DFT results

Crystal, Symmetry, Case, Method, Remark, Defect formation enthalpy ΔHf [eV]
B3 LiCl, -, "neutral Li vacancy, chlorine-rich, 54 atoms/cell", PET-OMat-S (machine-learned potential), -, -0.17
ZnGa5O8, I-4m2, "neutral H interstitial, 28-atom cell, from the pure elements", PBEsol, -, 0.54
ScGeSbTe4, Cm, "neutral Sc vacancy (site 2 of 2), 42-atom cell, from the pure elements", MS-B86bl, doubtful: it includes the strain energy of another functional's geometry, 4.28
Ca3RhZn3, P-1, "neutral Ca vacancy (7-fold site), 28-atom cell, from the pure elements", r2SCAN, -, 1.38
orthorhombic YPtSi, Pnma, "neutral Pt vacancy, 24-atom cell, chemical potentials of the pure elements", HSE06, doubtful: it includes the strain energy of another functional's geometry, 3.49
trigonal Ti3NbAl2C2, P3m1, "neutral Ti vacancy (site 2 of 3), 32-atom cell, chemical potentials of the pure elements", LDA, doubtful: it includes the strain energy of another functional's geometry, 6.17
hexagonal TiTaMo2Co12, P-6m2, "neutral Ti-on-Mo antisite defect, 48-atom cell, chemical potentials of the pure elements", OFR2, doubtful: it includes the strain energy of another functional's geometry, -0.76
rhombohedral RuAgBi2O6, R3, "neutral Bi vacancy (site 2 of 2), 30-atom cell, chemical potentials of the pure elements", SevenNet-0 (machine-learned potential), -, 3.35